Q: What does rev-vdW-DF2 give for adsorbed SiH3 on the silicon-terminated (10-12) surface of TaSi2 already bearing 3.9 N(CH3)2 per square nanometer (lateral cell area: 1.53 nm²) (remark: this method missed its lab check on clean surfaces; the surface itself rearranges; the layer rearranges into a higher form than its reference, and a lower one may exist)?
A: The energy of formation from SiH4(g) and H2(g) is -0.38 eV and the adsorption energy penalty vs. the clean surface (positive = weaker binding) is 0.51 eV.

Q: What does HSE06 give for Ga_Al point defect close to the interface of amorphous Al2O3 on amorphous InGaZnO4 (0.4 Å into the amorphous Al2O3 from interface 2, at a site bonded to 4 O, Fermi level at the VBM of amorphous InGaZnO4, against α-Ga and fcc Al) (remark: one site in one model; a hybrid's energy for a metal is a doubtful reference; not checked against measurements)?
A: The ΔHf (q = 0) is 3.02 eV.

Task: estimate the RPBE//rev-vdW-DF2 result for adsorbed COOH on Ru(10-15) with preadsorbed O at 8.9 atoms/nm² (lateral cell area: 1.35 nm²) (remark: the same calculation in rev-vdW-DF2 missed its lab check on clean surfaces; the search may have missed a lower arrangement of the layer).
Answer: formation energy E_f with respect to gaseous H2O, CH4 and H2 2.50 eV and adsorption energy penalty vs. the clean surface (positive = weaker binding) 1.02 eV

Q: What does RPBE//rev-vdW-DF2 give for NiCpN adsorbed on Al-terminated NiAl(100) (remark: the same calculation in rev-vdW-DF2 missed its lab check)?
A: The ΔE_form (ref. Ni(s), CH4(g), NH3(g), H2(g)) is 6.01 eV.

Task: estimate the r2SCAN result for O interstitial near the amorphous Al2O3/amorphous In3GaZn2O8 interface (2.5 Å into the amorphous In3GaZn2O8 from interface 2, bonded to 1 Ga + 2 In + 1 Zn at charge +1, bonded to 3 In + 1 Zn at charge -2, Fermi level at the VBM of amorphous In3GaZn2O8, against O2 molecules) (remark: one site in one model; not converged with the cell's size; not checked against measurements).
Answer: ΔHf (q = -1) 2.43 eV

Q: What does r2SCAN give for H interstitial near SiO2 on both polar faces of Al0.25Ga0.75N (3.4 Å into the Al0.25Ga0.75N from interface 1, the metal face, (0001), of Al0.25Ga0.75N against SiO2, bonded to 1 N at charge +1, bonded to 2 Al + 1 Ga at charge -1, Fermi level at the VBM of Al0.25Ga0.75N, against H2 molecules) (remark: one site in one model; its depth differs with its charge; not checked against measurements)?
A: The ΔHf (q = +1) is -0.28 eV and the ΔHf (q = -1) is 4.15 eV.

Task: estimate the r2SCAN+rVV10//rev-vdW-DF2 result for atomic Si adsorbed on Si-terminated NbSi2(10-12) precovered with 13.7 Si per nm² (1.53 nm² cell) (remark: the same calculation in rev-vdW-DF2 missed its lab check on clean surfaces; the surface itself rearranges; the layer has a lower arrangement that the search missed).
Answer: energy of formation from SiH4(g) and H2(g) -0.14 eV and adsorption energy penalty vs. the clean surface (positive = weaker binding) 0.10 eV

Q: What does r2SCAN give for N on O's site near the interface of amorphous Al2O3 on amorphous InGaZn4O7 (1.0 Å into the amorphous InGaZn4O7 from interface 1, at a site bonded to 1 Al + 2 Ga + 1 Zn, Fermi level at the VBM of amorphous InGaZn4O7, against N2 molecules and O2 molecules) (remark: one site in one model; includes a wider rearrangement of the stack; not checked against measurements)?
A: The ΔHf (q = +3) is 3.34 eV, the ΔHf (q = +2) is 3.50 eV and the ΔHf (q = +1) is 4.22 eV.

Task: estimate the HSE06 result for interstitial hydrogen near the Si2N2O/Si(001) heterointerface (4.5 Å into the amorphous Si2N2O from interface 2, bonded to 1 N at charge +1, bonded to 1 N at charge -1, Fermi level at the VBM of Si, against H2 molecules) (remark: one site in one model; not checked against measurements).
Answer: ΔHf (q = 0) 2.63 eV

Task: estimate the rev-vdW-DF2 result for CH3CHCH adsorbed on the Si/Ti-terminated Ti5Si3(0001) surface (remark: this method missed its lab check; the program warned about an electronic state; some starts fell apart, so it may be short-lived).
Answer: energy of formation from CH4(g) and H2(g) 1.14 eV

Task: estimate the r2SCAN result for an O vacancy near the interface of amorphous La2O3 on amorphous SiO2 (4.6 Å into the amorphous SiO2 from interface 2, at a site bonded to 2 Si, Fermi level at the VBM of amorphous La2O3, against O2 molecules) (remark: one site in one model; includes a wider rearrangement of the stack; not converged with the cell's size; not checked against measurements).
Answer: ΔHf (q = +1) 5.92 eV

Q: What does r2SCAN+rVV10//rev-vdW-DF2 give for Al(CH3CH(CH2)CH3)Cp adsorbed on Al-terminated D023-ZrAl3(110) (remark: the same calculation in rev-vdW-DF2 missed its lab check; some starts fell apart, so it may be short-lived)?
A: The ΔEf (vs. Al(s), CH4(g), H2(g)) is 8.10 eV.

Q: What does optB88-vdW//rev-vdW-DF2 give for SiH3SiHSiH3 adsorbed on Si-terminated MnP-type RhSi(011) (axes b < a < c) precovered with 4.4 PF3 per nm² (lateral cell area: 1.58 nm²) (remark: the same calculation in rev-vdW-DF2 missed its lab check on clean surfaces; an adsorbed state may be short-lived)?
A: The energy of formation from SiH4(g) and H2(g) is 0.09 eV.

Task: estimate the r2SCAN+rVV10//rev-vdW-DF2 result for atomic H adsorbed on Rh(211) precovered with 5.6 Cl per nm² (1.07 nm² cell) (remark: the same calculation in rev-vdW-DF2 missed its lab check on clean surfaces; the slab's lower magnetic state isn't used).
Answer: reaction energy of formation from gaseous H2 -0.49 eV and adsorption energy penalty vs. the clean surface (positive = weaker binding) 0.19 eV

Q: What does DD-PBE0 give for substitutional Cl on the O site in amorphous In-Zn-O (In:Zn = 2:1) (O site, d(O–Zn) = 1.96, 2.04 Å and d(O–In) = 2.13, 2.20 Å in the defect-free cell, EF = E_CBM, chemical potentials from ½Cl2 and ½O2) (remark: a learned potential made the glass; not checked against measurements; one site in one model)?
A: The charged-state formation energy (q = +1) is 1.61 eV.

Q: What does rev-vdW-DF2 give for Ir(CH2CHCHCH2)Cp adsorbed on Ir(211) precovered with 7.7 CO per nm² (lateral cell area: 1.82 nm²) (remark: this method missed its lab check on clean surfaces)?
A: The formation energy (against Ir(CH2CHCHCH2)Cp(g)) is -2.87 eV and the adsorption energy penalty vs. the clean surface (positive = weaker binding) is 1.59 eV.

Task: estimate the HISS result for Ge on Si's site near the interface of HfO2/SiO2 on Si(001) (1.2 Å into the amorphous SiO2 from interface 2, the first interface of SiO2 with HfO2, at a site bonded to 4 O, Fermi level at the VBM of Si, against Ge and Si) (remark: one site in one model; not checked against measurements).
Answer: ΔHf (q = 0) 3.88 eV

Q: What does HSE06 give for interstitial O near the interface of amorphous Hf0.5Zr0.5O2 on amorphous SiO2 (1.2 Å into the amorphous Hf0.5Zr0.5O2 from interface 1, bonded to 3 Zr at charge +1, bonded to 3 Zr at charge -2, Fermi level at the VBM of amorphous Hf0.5Zr0.5O2, against O2 molecules) (remark: one site in one model; includes a wider rearrangement of the stack; the defect moves or rebonds away from this site; not converged with the cell's size; not checked against measurements)?
A: The ΔHf (q = +1) is 1.08 eV and the ΔHf (q = 0) is 1.17 eV.

Task: estimate the rev-vdW-DF2 result for Mo(acac)2 adsorbed on the Mo(111) surface (acac: acetylacetonate) (remark: this method missed its lab check).
Answer: ΔE_form (ref. Mo(s), CH4(g), H2O(g), H2(g)) 5.04 eV

Task: estimate the HSE06 result for an extra oxygen atom in an interstitial position near the SiO2/SiC(1-100) boundary (4H polytype) (0.0 Å into the 4H-SiC from interface 2, bonded to 2 Si at charge +1, bonded to 2 Si at charge -2, Fermi level at the VBM of 4H-SiC, against O2 molecules) (remark: one site in one model; the defect moves or rebonds away from this site; not checked against measurements).
Answer: ΔHf (q = +1) -0.51 eV, ΔHf (q = 0) -0.60 eV and ΔHf (q = -2) 4.76 eV

Q: What does HISS give for a-In-Nb-O (In:Nb = 5:1) containing an H_i defect (mean over sites, Fermi level at the conduction band minimum, against ½H2) (remark: a learned potential made the glass; not checked against measurements; single trapped electrons weren't searched, and may be lower in hybrids; some of its traps are shallow in r2SCAN, and may ionise in a larger cell)?
A: The charged-state formation energy (q = -1) is 0.08 eV.

Task: estimate the r2SCAN+rVV10//rev-vdW-DF2 result for SiH3SiH2 on CoSi2(111), Si termination, precovered with 2.7 (Cp) per nm² (lateral cell area: 1.49 nm²) (remark: the same calculation in rev-vdW-DF2 missed its lab check on clean surfaces; the layer rearranges into a higher form than its reference, and a lower one may exist; the search may have missed a lower arrangement of the layer).
Answer: energy of formation from SiH4(g) and H2(g) -0.27 eV

Q: What does r2SCAN give for interstitial hydrogen near the interfaces of a ZrO2/SiO2 bilayer dielectric on Si(001) (1.0 Å into the amorphous ZrO2 from interface 3, the second interface of SiO2 with ZrO2, bonded to 1 O at charge +1, bonded to 2 Zr at charge -1, Fermi level at the VBM of Si, against H2 molecules) (remark: one site in one model; not converged with the cell's size; its depth differs with its charge; not checked against measurements)?
A: The ΔHf (q = -1) is 0.48 eV.

Q: What does optB88-vdW//rev-vdW-DF2 give for CHCHCHCHCH on the Al-terminated (10-11) surface of Ni2Al3 (remark: the same calculation in rev-vdW-DF2 missed its lab check)?
A: The energy of formation from CH4(g) and H2(g) is 4.35 eV.